Simulation summary

* CePuO4 (space group R-3m): DFT-r2SCAN sizes of spin moments (with spin-orbit coupling, Pu) 3.47 μB, net spin moment (with spin-orbit coupling) 3.84 μB per formula unit
* ZnMnSnO4 (space group P4122): r2SCAN+U sizes of spin moments (with spin-orbit coupling, Mn) 4.08 μB
* Mo2CoIr (space group Pmm2): DFT-r2SCAN sizes of spin moments (with spin-orbit coupling, Co) 1.47 μB
* Sc3Co8Sn (space group P3m1): DFT-r2SCAN sizes of spin moments (with spin-orbit coupling, Sc) 0.37 μB, net spin moment (with spin-orbit coupling) 11.26 μB per formula unit
* YbPtO3 (space group Cmcm): DFT-r2SCAN sizes of spin moments (with spin-orbit coupling, Yb) 0.43 μB, sizes of spin moments (with spin-orbit coupling, Pt) 0.24 μB
* Y7Hf (space group Fm-3m): DFT-r2SCAN sizes of spin moments (with spin-orbit coupling, Hf) 0.88 μB
* In2NpI4Br2 (space group C2/m): r2SCAN+U sizes of spin moments (with spin-orbit coupling, Np) 2.90 μB
* Rb3La3USe8 (space group R-3m): r2SCAN+rVV10 sizes of spin moments (with spin-orbit coupling, U) 1.86 μB
* NiPt3 (space group R-3m): DFT-r2SCAN sizes of spin moments (with spin-orbit coupling, Ni) 1.11 μB, net spin moment (with spin-orbit coupling) 1.68 μB per formula unit
* Sc3HfCo8 (space group R3m): DFT-r2SCAN sizes of spin moments (with spin-orbit coupling, Sc) 0.39 μB, sizes of spin moments (with spin-orbit coupling, Hf) 0.36 μB, sizes of spin moments (with spin-orbit coupling, Co) 1.46 μB, net spin moment (with spin-orbit coupling) 8.26 μB per formula unit
* Na3Fe2SbO6 (space group C2/m): r2SCAN+U sizes of spin moments (with spin-orbit coupling, Fe) 3.49 μB
* YbFeON (space group Pca21): DFT-r2SCAN sizes of spin moments (with spin-orbit coupling, Yb) 0.21 μB, sizes of spin moments (with spin-orbit coupling, Fe) 3.11 μB
* ZrAuAl (space group Pnma): DFT-r2SCAN sizes of spin moments (with spin-orbit coupling, Zr) 0.28 μB, net spin moment (with spin-orbit coupling) 0.51 μB per formula unit
* CsKNpS3 (space group C2/c): r2SCAN+rVV10 sizes of spin moments (with spin-orbit coupling, Np) 2.70 μB, net spin moment (with spin-orbit coupling) 2.88 μB per formula unit
* CsPuH2F6 (space group C2/c): DFT-r2SCAN sizes of spin moments (with spin-orbit coupling, Pu) 4.29 μB
* TlEuI3 (space group Cmcm): r2SCAN+rVV10 sizes of spin moments (with spin-orbit coupling, Eu) 6.90 μB, net spin moment (with spin-orbit coupling) 6.98 μB per formula unit
* Tl2Cu3NpF12 (space group R-3m): r2SCAN+U+rVV10 sizes of spin moments (with spin-orbit coupling, Cu) 0.80 μB, sizes of spin moments (with spin-orbit coupling, Np) 2.44 μB, net spin moment (with spin-orbit coupling) 1.87 μB per formula unit
* Ni5Pt3 (space group Cmmm): DFT-r2SCAN sizes of spin moments (with spin-orbit coupling, Ni) 0.93 μB, sizes of spin moments (with spin-orbit coupling, Pt) 0.38 μB, net spin moment (with spin-orbit coupling) 5.39 μB per formula unit
* Cs2NpI4Cl2 (space group C2/m): r2SCAN+U sizes of spin moments (with spin-orbit coupling, Np) 2.79 μB
* BaCoPuO5 (space group C2/c): r2SCAN+U sizes of spin moments (with spin-orbit coupling, Co) 2.43 μB, sizes of spin moments (with spin-orbit coupling, Pu) 2.05 μB, net spin moment (with spin-orbit coupling) 4.88 μB per formula unit
* Rb2PuTa3O12 (space group R-3m): DFT-r2SCAN sizes of spin moments (with spin-orbit coupling, Pu) 1.08 μB
* CuCrHfS4 (space group P21/m): DFT-r2SCAN sizes of spin moments (with spin-orbit coupling, Cr) 2.77 μB, net spin moment (with spin-orbit coupling) 2.90 μB per formula unit
* FeRh5Ir2 (space group I4/mmm): DFT-r2SCAN sizes of spin moments (with spin-orbit coupling, Fe) 3.39 μB
* Rb3Pu3SnTe8 (space group R-3m): r2SCAN+rVV10 sizes of spin moments (with spin-orbit coupling, Pu) 4.67 μB, net spin moment (with spin-orbit coupling) 14.01 μB per formula unit
* Al2AmSe4 (space group Cccm): r2SCAN+rVV10 sizes of spin moments (with spin-orbit coupling, Am) 6.52 μB, net spin moment (with spin-orbit coupling) 6.87 μB per formula unit
* FrLuCuS3 (space group Cmcm): r2SCAN+rVV10 sizes of spin moments (with spin-orbit coupling, Cu) 0.33 μB, sizes of spin moments (with spin-orbit coupling, S) 0.11 μB
* NiTeSe2 (space group R-3m): DFT-r2SCAN sizes of spin moments (with spin-orbit coupling, Ni) 0.69 μB
* KPuO(AsO4) (space group C2/c): r2SCAN+U sizes of spin moments (with spin-orbit coupling, Pu) 3.30 μB, net spin moment (with spin-orbit coupling) 3.85 μB per formula unit
* Rb2ThPuTe4 (space group P2/m): r2SCAN+rVV10 sizes of spin moments (with spin-orbit coupling, Pu) 5.12 μB
* Rb3TaF7 (space group Cm): DFT-r2SCAN sizes of spin moments (with spin-orbit coupling, Ta) 0.40 μB, net spin moment (with spin-orbit coupling) 0.98 μB per formula unit
* Ba2InIrO6 (space group Fm-3m): DFT-r2SCAN sizes of spin moments (with spin-orbit coupling, Ir) 0.70 μB, net spin moment (with spin-orbit coupling) 1.67 μB per formula unit
* CsNaCoI4 (space group P21/m): r2SCAN+U+rVV10 sizes of spin moments (with spin-orbit coupling, Co) 2.57 μB